Calculated properties

According to DFT (PBEsol), a film with its surfaces parallel to the (110) planes of MoCr (about 10 Å thick) has a work function φ of 4.69 eV.

At the HSE06 hybrid DFT level, a neutral Sn interstitial in Pb6CdSnS8 [P2/m] (32-atom cell, from the pure elements) (remark: doubtful: it includes the strain energy of another functional's geometry) shows an E_form of 2.77 eV.

At the r²SCAN-L level, Ga substituting for In in La2Pt2In [P4/mbm] (1 in 6) shows a density of states N(E) averaged over approximately EF ± 0.4 eV of 0.642 states/eV per atom.

According to r2SCAN meta-GGA, neutral Vac_{Ni} (site 4 of 4) in MgZr₃Ni₈ [Cm] (36-atom cell, from the pure elements) has an E_form of 2.37 eV.

At the rev-vdW-DF2 level, the HfZrTa₂Si₂ (100) surface [I4mm] (3.8 Å film) (remark: doubtful: it includes the strain energy of another functional's geometry) shows a specific surface energy of 2.60 J m⁻².

According to HSE06 hybrid DFT, neutral Vac_{W} (next to 6 Mo and 2 W) in Nb₂W₃Mo₂ [R-3m] (28-atom cell) has a density of states N(E) averaged over approximately EF ± 0.4 eV of 0.538 states/eV per atom.

At the PET-MAD-S 1.6 (machine-learned potential) level, NbCu₂ [P6₃/mmc] (remark: without LO-TO splitting) shows a highest phonon wavenumber at q = 0 (without LO–TO splitting) of 331 cm⁻¹.

At the HSE06 hybrid DFT level, the (110) surface of CdGaNO [Pca21] (8.9 Å film) shows a theoretical minimum direct energy gap of 1.882 eV.

At the EV93 level, Mn_{Fe} in SrLaFeSnO₆ [Pc] (1 in 4) (remark: not the ground state; doubtful: the moment doesn't fit the electron count, so bands are partly filled on this k-mesh) shows a total spin moment ms of the cell of 18.84 Bohr magnetons and a largest local magnetic moment (spin contribution) of 4.016 Bohr magnetons.

At the HSE12s level, a film with its surfaces parallel to the (11-20) planes of LaFe₂Si (about 8 Å thick (on the ordered crystal's own axes), with Ni for the outermost Fe) shows a density of states N(E) averaged over approximately EF ± 0.2 eV of 0.481 states/eV per atom, a spin polarisation near the Fermi level of -8.95 % and a largest local magnetic moment (spin contribution) of 2.922 Bohr magnetons.

According to r2SCAN meta-GGA, the CaZnAs (010) surface [C2/m] (8.4 Å film) has a theoretical band-gap energy of 0.71 eV.

At the r2SCAN meta-GGA level, Pb_{Ti} in 211 MAX phase Ti₂AlC (1 in 16) shows a density of states N(E) averaged over approximately EF ± 0.4 eV of 0.380 states/eV per atom.